Simulation summary

With BEEF-vdW, we obtain for calcium incorporated on the silver sublattice in silver tetracyanoborate (P-43m) (1 of 4 replaced) a net magnetic moment of the simulation cell (spin only) of 0.997 μB and a largest single-site spin moment (m_max) of 0.088 μB.
Calculations on a neutral Ca-on-Mn antisite in Ca2MnWN4 (Pmn21) (32-atom cell) with EV93 yield a net magnetic moment of the simulation cell (spin only) of 5 μB and a largest single-site spin moment (m_max) of 4.201 μB.
Calculations on indium incorporated on the molybdenum sublattice in ε-molybdenum trioxide (1 of 8 replaced) with DFT (LDA) yield a net magnetic moment of the simulation cell (spin only) of 3.001 μB and a largest single-site spin moment (m_max) of 0.860 μB.
Calculations on silver incorporated on the zinc sublattice in zinc oxide (P3m1) (1 of 18 replaced) with mBJ yield a net magnetic moment of the simulation cell (spin only) of 1 μB and a largest single-site spin moment (m_max) of 0.300 μB.
Calculations on silicon incorporated on the molybdenum sublattice in barium molybdate (C2/c) (1 of 4 replaced) with DFT (r2SCAN) yield a net magnetic moment of the simulation cell (spin only) of 1.999 μB and a largest single-site spin moment (m_max) of 0.460 μB.
With DFT-PBEsol, we obtain for neutral interstitial hydrogen in sodium trithiophosphate (Cmc2_1) (32 atoms/cell) a net magnetic moment of the simulation cell (spin only) of 1 μB and a largest single-site spin moment (m_max) of 0.117 μB.
Calculations on iodine incorporated on the selenium sublattice (next to 2 Mg) in BaCa2MgSe4 (Cmcm) (12.5% I doping) with PBEsol+D3(BJ) (remark: doubtful: the moment doesn't fit the electron count, so bands are partly filled on this k-mesh) yield a net magnetic moment of the simulation cell (spin only) of 0.735 μB and a largest single-site spin moment (m_max) of 0.046 μB.
Calculations on iridium incorporated on the iron sublattice in L12 Fe3Ge (1 of 24 replaced) with r2SCAN+rVV10 (remark: doubtful) yield a net magnetic moment of the simulation cell (spin only) of 61.21 μB.